Computed values

| compound | symmetry | system | method | remark | result |
|---|---|---|---|---|---|
| orthorhombic Ag2Pt5Pd | Immm | -0.8% axial strain in the [001] direction | PET-OMat-S (machine-learned potential) | - | energy relative to the unstrained cell 0.321 meV/atom; uniaxial stress, positive in tension -0.802 GPa |
| rhombohedral ZnYAsO | R-3m | - | MACE-MPA-0 (machine-learned potential) | - | lowest optical phonon at the zone centre (negative if imaginary) 72.79 cm⁻¹ |
| cubic Al4P3N | Pm-3m | - | TM | - | volume 14 Å³ per atom |
| VNb3C2P2 | P3m1 | - | PET-MAD-S 1.6 (machine-learned potential) | - | lowest optical phonon at the zone centre (negative if imaginary) 122.7 cm⁻¹ |
| rhombohedral NbLaBa2O6 | R-3 | - | HSE06+BSE | doubtful | binding energy of the lowest direct exciton 0.689 eV; energy of the lowest bright exciton 4.284 eV; refractive index at 589 nm with excitons 2.235 |
| tetragonal Al2YLa5C2 | I4/mmm | - | DFT-r2SCAN | - | formation energy -0.4 eV per atom |
| HgZn3SeTe2S | Pm | - | DFT-PBEsol | - | volume 25 Å³ per atom |
| beta-Y2Si2O7 | C2/m | +1.5% biaxial strain in the (100) plane, other dimensions held | DFT-PBEsol | without LO-TO splitting | highest zone-center phonon frequency 1045 cm⁻¹ |
| tetragonal ZnAlCu2Mg8 | P422 | uniaxial ε_[001] = +1%, ε⊥ = 0 | r²SCAN+D3(BJ) | - | calculated band gap 0.0 eV |
| cubic ZrAg3KSe4 | P-43m | - | PET-OMat-S (machine-learned potential) | - | formation energy -0.8 eV per atom |
| cubic MoV2Ti | Fm-3m | - | PET-OMat-S (machine-learned potential) | without LO-TO splitting | highest zone-center phonon frequency 259 cm⁻¹ |
| Ca4ZnCdAs4 | Cm | - | DFT (LDA) | - | calculated band gap 0.8 eV |